Computed values

scalar-relativistic r2SCAN gives an isolated pair of neutral F and S atoms (lowest electronic state found, classical scattering by the repulsive part of the potential, F striking S at rest, by laboratory energy) (remark: not checked against measurements) a S_n at 159 eV of 152 eV Å², a S_n at 478 eV of 275 eV Å², a S_n at 1593 eV of 391 eV Å² and a S_n at 4778 eV of 468 eV Å².
scalar-relativistic r2SCAN gives an isolated system of one neutral rubidium atom and one neutral bismuth atom (lowest-energy state found, classical scattering from the repulsive branch, Bi incident on Rb at rest, as a function of laboratory energy) (remark: not checked against measurements) a S_n at 345 eV of 836 eV Å², a S_n at 1034 eV of 1560 eV Å², a S_n at 3445 eV of 2910 eV Å² and a S_n at 10335 eV of 4740 eV Å².